When Nb on Hf's site next to interstitial H in monoclinic HfO2 (space group P21/c) (in its lowest form at each charge) is calculated with hybrid DFT (HSE06) (remark: the supercell may bias an open shell's anisotropy; not checked against measurements), the slope of defect formation energy vs. (001) biaxial tensile strain, charge state +1, Fermi level at VBM is 2 meV/% and the dE_f/dε (uniaxial stress ∥ [100], tensile ε > 0, q = +1, EF = E_VBM) is 20 meV/%.
We ran DD-r²SCAN on N incorporated on the O sublattice next to P incorporated on the Ge sublattice in alpha-quartz GeO2 (lowest-energy configuration for each charge state) (remark: the pair may not be bound; the supercell may bias an open shell's anisotropy; not checked against measurements) and found that its slope of defect formation energy vs. (001) biaxial tensile strain, charge state +1, Fermi level at VBM is 27 meV/%, its strain derivative of the defect formation energy for uniaxial stress along [100] (tensile strain positive), charge state +1, EF at the VBM, minimum over defect orientations is -1 meV/% and its strain coefficient of the formation energy (tension positive) for uniaxial loading along [100] with free lateral relaxation, most positive over orientations, charge +1, Fermi level at EV is 24 meV/%.
When a N-on-O antisite defect next to a missing O atom in sinoite (Si2N2O) (lowest-energy configuration for each charge state) is calculated with DD-r²SCAN (remark: the supercell may bias an open shell's anisotropy; not checked against measurements), the biaxial strain coefficient of the formation energy, (001) plane, tensile strain positive, charge state q = 0 is 159 meV/% and the slope of defect formation energy vs. axial tensile strain, uniaxial stress in the [100] direction, q = 0 is 133 meV/%.
When Hf incorporated on the Al sublattice next to Mg incorporated on the Al sublattice in alpha-Al2O3 (space group No. 167) (lowest-energy configuration for each charge state) is calculated with HSEsol (remark: the supercell may bias an open shell's anisotropy; not checked against measurements), the slope of defect formation energy vs. (001) biaxial tensile strain, charge state +1, Fermi level at VBM is -342 meV/%, the strain derivative of the defect formation energy for uniaxial stress along [100] (tensile strain positive), charge state +1, EF at the VBM, minimum over defect orientations is -136 meV/% and the strain coefficient of the formation energy (tension positive) for uniaxial loading along [100] with free lateral relaxation, most positive over orientations, charge +1, Fermi level at EV is -109 meV/%.
We ran DD-r²SCAN on B incorporated on the Si sublattice next to N incorporated on the O sublattice in alpha-quartz SiO2 (lowest-energy configuration for each charge state) (remark: the supercell may bias an open shell's anisotropy; not checked against measurements) and found that its slope of defect formation energy vs. (001) biaxial tensile strain, charge state -1, Fermi level at VBM is 30 meV/%, its strain derivative of the defect formation energy for uniaxial stress along [100] (tensile strain positive), charge state -1, EF at the VBM, minimum over defect orientations is -5 meV/% and its strain coefficient of the formation energy (tension positive) for uniaxial loading along [100] with free lateral relaxation, most positive over orientations, charge -1, Fermi level at EV is 30 meV/%.
When N incorporated on the O sublattice next to Si incorporated on the Zr sublattice in monoclinic ZrO2 (space group No. 14) (lowest-energy configuration for each charge state) is calculated with hybrid DFT (HSE06) (remark: the supercell may bias an open shell's anisotropy; not checked against measurements), the slope of defect formation energy vs. (001) biaxial tensile strain, charge state +2, Fermi level at VBM is 70 meV/% and the dE_f/dε (uniaxial stress ∥ [100], tensile ε > 0, q = +2, EF = E_VBM) is 61 meV/%.
We ran hybrid DFT (HSE06) on Y incorporated on the Hf sublattice next to a missing O atom in ordered Hf0.5Zr0.5O2 (space group No. 7) (ordered alloy, ground-state structure in each charge state) (remark: the supercell may bias an open shell's anisotropy; not checked against measurements) and found that its biaxial strain coefficient of the formation energy, (001) plane, tensile strain positive, charge state q = 0 is -57 meV/% and its slope of defect formation energy vs. axial tensile strain, uniaxial stress in the [100] direction, q = 0 is -16 meV/%.
When N incorporated on the O sublattice next to a missing O atom in HfSiO4 (space group No. 141) (lowest-energy configuration for each charge state) is calculated with hybrid DFT (HSE06) (remark: the supercell may bias an open shell's anisotropy; not checked against measurements), the slope of defect formation energy vs. (001) biaxial tensile strain, charge state +2, Fermi level at VBM is -110 meV/%, the strain derivative of the defect formation energy for uniaxial stress along [100] (tensile strain positive), charge state +2, EF at the VBM, minimum over defect orientations is -171 meV/% and the strain coefficient of the formation energy (tension positive) for uniaxial loading along [100] with free lateral relaxation, most positive over orientations, charge +2, Fermi level at EV is 66 meV/%.